Q: What does LDA give for Sc₃AlIn₂N₆ (C2/m)?
A: The volume per atom is 11.0 A^3/atom.